Task: estimate the DFT (PBEsol) result for Al3NiMg2 in P63/mmc.
Answer: single-crystal elastic constant C33 181.5 GPa, single-crystal elastic constant C44 49.00 GPa and polycrystalline Poisson's ratio ν (Hill average) 0.257

Task: estimate the DFT (PBEsol) result for GaCa5 in P4/mmm.
Answer: single-crystal elastic constant C33 28.81 GPa, single-crystal elastic constant C44 19.16 GPa, polycrystalline Poisson's ratio ν (Hill average) 0.249, longitudinal sound speed in the polycrystalline material 4.361 km/s, polycrystalline transverse sound velocity 2.520 km/s and Debye temperature from elastic wave velocities 255.4 K

Q: What does DFT (PBEsol) give for BaLi2GeO4 in I-42m?
A: The single-crystal elastic constant C33 is 115.3 GPa, the single-crystal elastic constant C44 is 30.21 GPa, the polycrystalline Poisson's ratio ν (Hill average) is 0.314, the longitudinal sound speed in the polycrystalline material is 5.289 km/s, the polycrystalline transverse sound velocity is 2.755 km/s and the Debye temperature from elastic wave velocities is 392.2 K.

Task: estimate the DFT (PBEsol) result for Zr2Hf5C7 in I4/mmm.
Answer: single-crystal elastic constant C33 528.2 GPa, single-crystal elastic constant C44 169.1 GPa and polycrystalline Poisson's ratio ν (Hill average) 0.200

Task: estimate the DFT (PBEsol) result for TiIr2In in I4/mmm.
Answer: single-crystal elastic constant C33 343.7 GPa, single-crystal elastic constant C44 114.5 GPa and polycrystalline Poisson's ratio ν (Hill average) 0.311

Task: estimate the DFT (PBEsol) result for Al3GaLa in I4mm.
Answer: single-crystal elastic constant C33 122.1 GPa, single-crystal elastic constant C44 35.42 GPa, polycrystalline Poisson's ratio ν (Hill average) 0.308, longitudinal sound speed in the polycrystalline material 5.064 km/s, polycrystalline transverse sound velocity 2.666 km/s and Debye temperature from elastic wave velocities 325.6 K

Task: estimate the DFT (PBEsol) result for Nb5S4 in I4/m.
Answer: single-crystal elastic constant C33 268.5 GPa, single-crystal elastic constant C44 91.30 GPa, polycrystalline Poisson's ratio ν (Hill average) 0.294, longitudinal sound speed in the polycrystalline material 6.110 km/s, polycrystalline transverse sound velocity 3.301 km/s and Debye temperature from elastic wave velocities 428.2 K

Task: estimate the DFT (PBEsol) result for Au3Co2Ti3 in P-62m.
Answer: single-crystal elastic constant C33 225.6 GPa, single-crystal elastic constant C44 63.52 GPa, polycrystalline Poisson's ratio ν (Hill average) 0.328, longitudinal sound speed in the polycrystalline material 4.766 km/s, polycrystalline transverse sound velocity 2.410 km/s and Debye temperature from elastic wave velocities 329.1 K

Q: What does DFT (PBEsol) give for Ru5CrSi4 in P4/mmm (remark: not the ground state)?
A: The single-crystal elastic constant C33 is 438.6 GPa, the single-crystal elastic constant C44 is 107.2 GPa, the largest local spin magnetic moment μ_spin is 1.796 μB, the polycrystalline Poisson's ratio ν (Hill average) is 0.282, the longitudinal sound speed in the polycrystalline material is 6.757 km/s and the polycrystalline transverse sound velocity is 3.724 km/s.

Task: estimate the DFT (PBEsol) result for Cu2Ag3 in I4/mmm.
Answer: single-crystal elastic constant C33 148.2 GPa, single-crystal elastic constant C44 63.31 GPa, polycrystalline Poisson's ratio ν (Hill average) 0.368, longitudinal sound speed in the polycrystalline material 4.241 km/s, polycrystalline transverse sound velocity 1.937 km/s and Debye temperature from elastic wave velocities 266.3 K

Q: What does hybrid DFT (HSE06) give for TiNbGaC in P-6m2?
A: The single-crystal elastic constant C33 is 302.0 GPa, the single-crystal elastic constant C44 is 135.8 GPa and the polycrystalline Poisson's ratio ν (Hill average) is 0.220.

Task: estimate the DFT (PBEsol) result for Al5Sc4Ba in P4/mmm.
Answer: single-crystal elastic constant C33 92.74 GPa, single-crystal elastic constant C44 65.90 GPa and polycrystalline Poisson's ratio ν (Hill average) 0.318